bridgmanite (magnesium metasilicate) in Pnma, sulfur atom occupying an oxygen lattice site ($\mathrm{S_{O}}$) (4-fold site), 1 in 24
functional: r2SCAN+D3(BJ)
substitution energy E$_{sub}$: 6.6 eV

indium gallium aluminum nitride (In$_{3}$GaAl$_{2}$N$_{6}$) in C2, magnesium atom occupying an aluminum lattice site ($\mathrm{Mg_{Al}}$), 1 in 8
functional: PBEsol
substitution energy E$_{sub}$: 2.9 eV

Cs2LiIrBr6 in P-3m1, Cl substituting for Br, 1 in 18
functional: PET-OMat-S (machine-learned potential)
substitution energy E$_{sub}$: -0.4 eV

WMo$_{3}$P$_{6}$As$_{2}$ in Cm, tellurium atom occupying a phosphorus lattice site ($\mathrm{Te_{P}}$) (site 2 of 6), 1 in 18
functional: SOGGA
remark: doubtful: it includes the strain energy of another functional's geometry
substitution energy E$_{sub}$: 2.4 eV

chalcostibite copper antimony disulphide, gallium atom occupying an antimony lattice site ($\mathrm{Ga_{Sb}}$), 1 in 8
functional: r2SCAN
substitution energy E$_{sub}$: -0.6 eV

Lu2Sn2O7 in Fd-3m, La substituting for Lu, 1 in 8
functional: HSE06
remark: doubtful: it includes the strain energy of another functional's geometry
substitution energy E$_{sub}$: 0.0 eV

bismuth nitride (BiN$_{9}$) in P$\bar{1}$, carbon atom occupying a nitrogen lattice site ($\mathrm{C_{N}}$) (site 1 of 9), 1 in 36
functional: r2SCAN+D3(BJ)-ATM
substitution energy E$_{sub}$: 2.2 eV

Si$_{2}$CN$_{4}$ in Aea2, germanium atom occupying a carbon lattice site ($\mathrm{Ge_{C}}$), 1 in 4
functional: PBEsol
substitution energy E$_{sub}$: 2.9 eV